{"formula": "MnP-type nickel monosilicide", "case": "(001) face, slab thickness = 5.5 Å", "xc": "vdW-DF-cx", "remark": "doubtful: it includes the strain energy of another functional's geometry", "E_surf [J m-2]": 2.31}
{"formula": "tetragonal Mg3ZnO4", "sg": "I4/mmm, tetragonal", "case": "(100) face, slab thickness = 10.7 Å", "xc": "revPBE", "remark": "doubtful: it includes the strain energy of another functional's geometry", "E_surf [J m-2]": 0.64}
{"formula": "monoclinic Hf2ZrWC4", "sg": "C2/m, monoclinic", "case": "(010) face, slab thickness = 8.0 Å", "xc": "PET-MAD-S 1.6 (machine-learned potential)", "E_surf [J m-2]": 3.34}
{"formula": "In2AlP2As", "sg": "Imm2", "case": "(100) surface, 8.3 Å film", "xc": "PET-OMat-S (machine-learned potential)", "E_surf [J m-2]": 0.61}
{"formula": "orthorhombic Pt2GeSi", "sg": "Pmc21, orthorhombic", "case": "(010) face, slab thickness = 18.0 Å", "xc": "DFT (PBEsol)", "E_surf [J m-2]": 1.94}
{"formula": "hexagonal CoNi3", "sg": "P63/mmc, hexagonal", "case": "(0001) face, slab thickness = 6.0 Å", "xc": "DFT-LDA", "remark": "doubtful: it includes the strain energy of another functional's geometry", "E_surf [J m-2]": 2.79}
{"formula": "Te", "sg": "Pm-3m", "case": "(001) surface, 19.2 Å film", "xc": "PET-OMAD-S (machine-learned potential)", "E_surf [J m-2]": 0.10}
{"formula": "monoclinic PtNiGeSi", "sg": "P21/m, monoclinic", "case": "(010) face, slab thickness = 3.5 Å", "xc": "SevenNet-l3i5 (machine-learned potential)", "E_surf [J m-2]": 0.84}
{"formula": "Al2PAs", "sg": "R3m", "case": "(11-20) surface, 9.9 Å film", "xc": "DFT-LDA", "remark": "doubtful: it includes the strain energy of another functional's geometry", "E_surf [J m-2]": 0.98}
{"formula": "trirutile zinc antimonate", "case": "(001) face, slab thickness = 9.3 Å", "xc": "SevenNet-0 (machine-learned potential)", "E_surf [J m-2]": 1.69}
{"formula": "orthorhombic tridymite (silicon dioxide)", "sg": "C2221, orthorhombic", "case": "(110) face, slab thickness = 13.2 Å", "xc": "r2SCAN meta-GGA", "remark": "doubtful: it includes the strain energy of another functional's geometry", "E_surf [J m-2]": 1.96, "experimental value": "SiO2 (phase not stated): mean surface energy = 0.2577 J/m² (powder, filler surface in air, sum of dispersion and polar components, gravimetric wetting measurement)"}
{"formula": "AuCu3-type LaBi3", "case": "(111) face, slab thickness = 8.7 Å", "xc": "DFT (PBE)", "E_surf [J m-2]": 0.38}